First-principles data

| formula | space group | system | method | result |
|---|---|---|---|---|
| Ni2Si | P-62m | - | r²SCAN | ΔE for the lowest-energy site swap of two unlike atoms 2.45 eV |
| ScInTe2 | R-3m, no. 166 | - | r²SCAN | ΔE for the lowest-energy site swap of two unlike atoms 1.62 eV |
| LaRhS3 | Pnma | - | r²SCAN | formation energy per atom -1.56 eV per atom |
| ZrTa2C | Cmmm, no. 65 | - | r²SCAN | elongation of the Wulff polyhedron 1; equilibrium morphology flatness 1.1; proportion of the equilibrium particle surface occupied by the dominant facet type 19 %; Wulff-averaged surface energy 2.671 J/m²; energy of formation for a particle 5 nanometres in size -0.135 eV per atom; sphericity of the Wulff shape 0.94 |
| Ca4In2O | I41/amd | (103) surface | r2SCAN+rVV10 | vacuum work function 3.05 eV |
| Pb2BrClF2 | P4mm | - | r2SCAN+rVV10 | net magnetic moment μ 0.00 μB per atom |
| (001)-oriented Hf2Zr2N3 surface | C2/m, no. 12 | - | PBEsol | surface energy per unit area 2.19 J/m² |
| MgAs2 | I4122, no. 98 | - | G₀W₀@r2SCAN | onset energy of fast electron-initiated impact ionization (G0W0) 5 eV; fast impact ionisation onset E_onset for holes (G₀W₀) 3.8 eV; G0W0 electron lifetime at 15 eV above the CBM 0.45 fs; calculated G0W0 quasiparticle gap used in the ionisation rate calculation 1.72 eV |